According to r2SCAN+rVV10, a film of orthorhombic IrGe(101) on cubic NbC(100) has a work of separation per unit area of 2.50 J/m², a d_min (film–substrate) of 2.01 Å and a contact potential across the interface of 1.41 eV.

According to r2SCAN+rVV10, a film of hcp Er(0001) on antiperovskite Ti3AlC(100) has a work of separation per unit area of 3.05 J/m², a d_min (film–substrate) of 2.35 Å and a contact potential across the interface of -0.89 eV.

At the r2SCAN+rVV10 with HSE06 band edges level, a trigonal Ta2C(0001)/orthorhombic BaSi2O5(100) Schottky contact (remark: this method failed a lab check: a barrier's change between two metals on one substrate) shows a φBn of 4.73 eV and a φBp of 1.95 eV.

According to r2SCAN with HSE06 band edges, a CoGa3 contact on InGaAs2(110) (remark: this method failed its lab check) has a φBn of -0.10 eV and a φBp of 0.61 eV.

At the r2SCAN+rVV10 with HSE06 band edges level, orthorhombic PtGeSe(010)/cubic SrO(100) shows a valence band offset of PtGeSe with respect to SrO of 0.01 eV and a conduction band offset of PtGeSe with respect to SrO of -3.87 eV.

At the r2SCAN+rVV10 level, a film of orthorhombic Ba5Sb4(100) on tetragonal SnO2(110) shows a work of separation per unit area of 1.90 J/m², a d_min (film–substrate) of 2.39 Å and a dipole-induced potential shift at the interface of -1.70 eV.

At the r2SCAN with hybrid band edges level, the interface between amorphous Hf0.6Mg0.4O1.6 and GaN (remark: a learned potential made the glass; this method failed a lab check: barrier for electrons) shows a conduction band offset (barrier for electrons) of 1.789 eV.

According to r2SCAN+rVV10 with HSE06 band edges, tetragonal BaTiO3(110)/rhombohedral SrZrN2(10-14) has a valence band offset of BaTiO3 with respect to SrZrN2 of -2.60 eV and a conduction band offset of BaTiO3 with respect to SrZrN2 of -0.46 eV.

At the r2SCAN+rVV10 level, the La(111)/Ta2Si(101) interface shows an interface separation energy of 3.04 J/m², an adhesion work (no more than twice the surface energy of the metal) of 1.70 J/m², a θc of 0 ° and a vertical distance across the interface of 2.31 Å.

At the r2SCAN+rVV10 with HSE06 band edges level, a rock-salt InTe(111)/orthorhombic Ag3AsS4(010) Schottky contact (remark: this method failed a lab check: a barrier's change between two metals on one substrate) shows a φBn of 0.60 eV and a φBp of 0.99 eV.

According to r2SCAN+rVV10, a film of cubic ErSb(100) on orthorhombic BaTiO3(100) has a d_min (film–substrate) of 2.10 Å and a dipole-induced potential shift at the interface of -0.03 eV.

According to r2SCAN+rVV10, Os(0001) on SrO(110) (rock salt structure) (remark: this method failed a lab check: a work of adhesion's change between two substrates) has an interface separation energy of 1.33 J/m², an adhesion work (no more than twice the surface energy of the metal) of 1.33 J/m² and a θc of 130 °.

At the r2SCAN with HSE06 band edges level, largely disordered Tl3Nb on an amorphous HfO2 substrate, with 2 interfacial O atoms per nm² (remark: a learned potential made the glass; doubtful) shows a φBp of 3.831 eV.

At the r2SCAN level, crystalline HfTa on amorphous ZrO2 with 2 O/nm² between them (remark: a learned potential made the glass) shows a vacuum work function of the separated metal slab of 4.261 eV and a work of separation W_sep without relaxation of 3.591 J/m².

At the r2SCAN+rVV10 with HSE06 band edges level, F-43m InP(100) on P-4m2 InGaAs2(001) [zincblende (100)], fit 4 (remark: not checked against measurements) shows a valence band offset of InP with respect to InGaAs2 of -0.50 eV and a conduction band offset of InP with respect to InGaAs2 of 0.32 eV.

According to r2SCAN+rVV10, the Co(0001)/MgB2(10−11) interface has a vertical distance across the interface of 1.63 Å.